First-principles data

Compound	Symmetry	Case	Theory	Remark	Ionization energy [eV]
MgPb2SSe2 (11-20)	P3m1, no. 156	film thickness 8.2 Å	r2SCAN	-	5.14
Al2VO5 (0 0 1)	Cmcm, no. 63	film thickness 9.6 Å	r2SCAN	-	5.70
In2PbF4	-	neutral V_Pb defect in a sheet, cell size N_atoms = 28	HSE06	doubtful	5.33
In4AlP5 (1 0 0)	I-4m2, no. 119	film thickness 8.2 Å	HSEsol	-	5.73
Mg2CdZn2S5	I-4m2	(100) surface, 7.8 Å film	PBEsol	-	6.14
RbKCdO2	I4mm	(110) surface, 11.3 Å film	HLE17	-	4.96
CdGe2O5 (1 0 0)	P-1, no. 2	film thickness 9.7 Å	r2SCAN	-	7.12
Hg3Zn2Te5 (1 0 0)	Imm2, no. 44	film thickness 8.9 Å	r2SCAN+D4	-	5.24
Bi4Sb2SeTe8	-	2D form	PBEsol	-	5.15
Fr3OI (10-10)	P6_3/mmc, no. 194	film thickness 7.0 Å	r2SCAN	-	3.24
Ag2HgGeSe2Te2 (1 1 0)	Fmm2, no. 42	film thickness 9.2 Å	PBEsol	-	5.21
InGa4P5 (11-20)	R3m, no. 160	film thickness 5.9 Å	HSE06	-	5.76
Ga2Al3As5 (0 1 0)	Cm, no. 8	film thickness 6.0 Å	HSE03	-	5.59
BiSeBr	P3m1	sheet, 4 layers	r2SCAN+D3(BJ)	doubtful	5.20
Ti2Sn3S4Se6	Cm, no. 8	2D form, 1-layer-thick film	rVV10	doubtful	5.99
Ti2VO6	Pnnm	(100) surface, 9.3 Å film	HSE12s	doubtful: this k-mesh is coarse for a metal	6.94